First-principles data

C2/m NbAs2(10-1) on Fm-3m Xe(100); r2SCAN+rVV10 with HSE06 band edges (remark: this method failed a lab check: a barrier's change between two metals on one substrate); n-type Schottky barrier height 3.99 eV; p-type Schottky barrier height 2.98 eV
V on a BAs (001) substrate; r2SCAN with HSE06 band edges (remark: this method failed a lab check: a barrier's change between two contacts on one III–V crystal; this method failed a lab check: a barrier's change between two nitrides or other such compounds on Si or Ge); n-type Schottky barrier height 0.846 eV; p-type Schottky barrier height 0.915 eV
Cmcm HfSi2(010) on P42/nmc HfO2(001); r2SCAN+rVV10 with HSE06 band edges (remark: this method failed a lab check: a barrier's change between two metals on one substrate); n-type Schottky barrier height 0.833 eV; p-type Schottky barrier height 5.47 eV
cubic ScAl3 (100)/monoclinic Cu2SiSe3 (010); r2SCAN+rVV10 with HSE06 band edges (remark: this method failed a lab check: a barrier's change between two metals on one substrate); n-type Schottky barrier height 0.643 eV; p-type Schottky barrier height 0.771 eV
I4/mcm Ir3Si(001) on P-1 HfZrO4(001) [baddeleyite (001)]; r2SCAN+rVV10 with HSE06 band edges (remark: this method failed a lab check: a barrier's change between two metals on one substrate); n-type Schottky barrier height 1.87 eV; p-type Schottky barrier height 3.50 eV
orthorhombic Ni2Si (100)/orthorhombic Sb2S3 (101); r2SCAN+rVV10 with HSE06 band edges (remark: this method failed a lab check: a barrier's change between two metals on one substrate); n-type Schottky barrier height 0.775 eV; p-type Schottky barrier height 1.01 eV
Er3Si5 on a Ge (111) substrate; r2SCAN with HSE06 band edges (remark: 4f levels left out); n-type Schottky barrier height 0.247 eV; p-type Schottky barrier height 0.406 eV
Ag on an AlGaSb2 (001) substrate; r2SCAN with HSE06 band edges (remark: this method failed a lab check: a barrier's change between two contacts on one III–V crystal; this method failed a lab check: a barrier's change between two nitrides or other such compounds on Si or Ge); n-type Schottky barrier height 0.543 eV; p-type Schottky barrier height 0.304 eV
orthorhombic ScGe2 (010)/rhombohedral GeTe (11-20); r2SCAN+rVV10 with HSE06 band edges (remark: this method failed a lab check: a barrier's change between two metals on one substrate); n-type Schottky barrier height 0.476 eV
orthorhombic RuB2 (001)/tetragonal MgH2 (100); r2SCAN+rVV10 with HSE06 band edges (remark: this method failed a lab check: a barrier's change between two metals on one substrate); n-type Schottky barrier height 1.66 eV; p-type Schottky barrier height 3.22 eV
fcc Co (111)/cubic InSb (110); r2SCAN+rVV10 with HSE06 band edges (remark: this method failed a lab check: a barrier's change between two metals on one substrate); n-type Schottky barrier height -0.315 eV; p-type Schottky barrier height 0.404 eV
W (111)/single-layer SnS2; r2SCAN+rVV10 with HSE06 band edges (remark: the sheet didn't stay whole; this method failed a lab check: a barrier's change between two contacts, against spectra); n-type Schottky barrier height 0.893 eV; p-type Schottky barrier height 1.57 eV